First-principles data

Formula  System  Functional  Remark  Onset energy of the oxygen K-edge NEXAFS spectrum at the 0.25 Mb level [eV]  O K-edge XAS centroid (528–548 eV) [eV]  Energy of the 1st of 3 peaks in the oxygen K-edge X-ray absorption spectrum [eV]  Energy position of oxygen K-edge XANES peak 2 of 3 [eV]  O K-edge absorption peak energy (3rd of 3 peaks) [eV]
low-density amorphous InGaZnO<sub>4</sub> (5.24 g/cm³)  O atom (neighbours Zn at 1.95 Å (which has 4 O), In at 2.08 Å (5 O), In at 2.13 Å (5 O)), quenched structure 8, no defects, broadening of 1 eV, energy axis shifted so the ZnO peak matches experiment  r2SCAN with half a core hole  such values missed their lab check; a learned potential made the glass  531.35  538.42  533.6  536.1  544.2